DFT-r2SCAN predicts that a Cu1 Ge8 Rh7(021) slab (Cm, No. 8) (remark: on the first side of (021), next to Rh) has an activation barrier Ea for H2(ads) dissociation calculated with the r2SCAN functional of 0.05 eV, an E_ads(dissociated H2, adjacent fragments, r2SCAN) of -0.22 eV and a r²SCAN transition state energy for dissociative chemisorption of H2 of -0.10 eV.
r2SCAN+rVV10 predicts that a Cs1 Nd1 Se2(0001) slab (R-3m, No. 166) has a surface energy of 0.50 J/m².
DFT-r2SCAN predicts that Fe2PtGa (F-43m) has a modulus of rigidity of 56 GPa and a tensile modulus of 152 GPa.
r2SCAN+rVV10, with faces that a learned potential relaxed and DFT didn't predicts that B2 In2 Nb4 Sn1 (P-6m2, No. 187) has an E_f (5 nm NP, from slabs relaxed by MLIP, not DFT) of -0.179 eV atom⁻¹.
DFT-r2SCAN predicts that Ir6ZnAl5 (Immm) has a total magnetic moment per atom of 0.00 μB/atom.
DFT-HSE06 predicts that ordered CsRbBa0.5Sr0.5ThO4 (P2, No. 3) has a calculated minimum direct band gap of 4.51 eV and a calculated energy gap including spin-orbit interaction of 4.28 eV.
DFT-r2SCAN predicts that In1 Ir1 Li1 Ta1 (F-43m, No. 216) has a formation enthalpy of -0.50 eV atom⁻¹.
DFT-PBEsol predicts that BaLaPd4GeSi3 (P21/m) has a volume of 19.2 Å^3/atom.
DFT-r2SCAN gives As5 Ca2 S2 Sc5 (I4/mmm, No. 139) a ρ of 4.16 g/cm^3, an E_compound − E_competing phases of 32 meV/atom, an atomization energy per atom of 4.99 eV atom⁻¹ and a DOS at EF of 0.07 per eV per atom.
r2SCAN+rVV10 predicts that Ag2 Cd1 Ge1 Te4 (I-4, No. 82) has a total magnetic moment per atom of 0.00 μB/atom.
DFT-r2SCAN predicts that Al3 Ba2 O6 (I-43m, No. 217) has a calculated band gap of 0.27 eV.
DFT-r2SCAN predicts that As1 Fe2 Ni1 Te2 (P21/m, No. 11) has a total magnetic moment per atom of 0.00 μB/atom.